First-principles data

SrEu4Mg (space group P4/mmm); MACE-MPA-0 (machine-learned potential); enthalpy of formation -0.02 eV per atom